Simulation summary

| crystal | system | theory | remark | result |
|---|---|---|---|---|
| Zn on Ta's site in amorphous Ru37Ta37N26 | mean over sites | RPBE on r²SCAN geometries | not checked against measurements; a learned potential made the glass; other atoms move most in some hops; only 2 sites gave a value; sites were chosen for an easy hop of the host's atom | ΔE‡ for the hop into a neighboring Ta vacancy 0.36 eV; Ea(vacancy hop) − Ea(Ta self-hop), from barrier difference minus vacancy binding -0.85 eV |
| substitutional phosphorus on an tantalum site in a-TaC | site-averaged | RPBE on r²SCAN geometries | not checked against measurements; a learned potential made the glass; some hops don't start from their lowest state; sites were chosen for an easy hop of the host's atom | ΔE‡ for the hop into a neighboring Ta vacancy 0.56 eV |